First-principles data

Calculations on AuMgLiSe2 (space group No. 49) with SevenNet-l3i5 (machine-learned potential) (remark: without LO-TO splitting) yield a top zone-centre optical mode of 314 cm^-1. Calculations on PbZr2GeS6Se2 (space group No. 8) (+1% biaxial strain in the (100) plane) with PET-MAD-S 1.6+D3(BJ) (machine-learned potential) (remark: without LO-TO splitting) yield a top zone-centre optical mode of 526 cm^-1. Calculations on Y2CoRu3P4 (space group C222) (+2% biaxial strain in the (001) plane, other dimensions held) with r2SCAN (remark: without LO-TO splitting) yield a top zone-centre optical mode of 403 cm^-1. Calculations on Zr4HfS3Se7 (space group No. 156) (+3% uniaxial strain along [11-20], other dimensions held) with rVV10 (remark: without LO-TO splitting) yield a top zone-centre optical mode of 294 cm^-1. Calculations on Al4Ni5Si (space group No. 123) with HSE06 (remark: without LO-TO splitting) yield a top zone-centre optical mode of 369 cm^-1. With PBEsol, we obtain for AlHg2AgTe4 (space group No. 121) (remark: without LO-TO splitting) a top zone-centre optical mode of 293 cm^-1. With PBEsol, we obtain for NiRhScY (space group No. 216) (remark: without LO-TO splitting) a top zone-centre optical mode of 224 cm^-1. With HSE06, we obtain for Hg3La2Sr (space group No. 123) (remark: without LO-TO splitting) a top zone-centre optical mode of 103 cm^-1. With PBEsol, we obtain for C11b AlCr2 (+1% uniaxial strain along [100]) (remark: without LO-TO splitting) a top zone-centre optical mode of 394 cm^-1. Calculations on SnTaSSe3 (space group No. 156) (+1.5% shear strain between [11-20] and [1-100]) with rVV10 (remark: without LO-TO splitting) yield a top zone-centre optical mode of 302 cm^-1. Calculations on GaPd7 (space group No. 225) with MACE-MPA-0 (machine-learned potential) (remark: without LO-TO splitting) yield a top zone-centre optical mode of 222 cm^-1. Calculations on InSbF6 (space group No. 12) with PBEsol (remark: without LO-TO splitting) yield a top zone-centre optical mode of 537 cm^-1.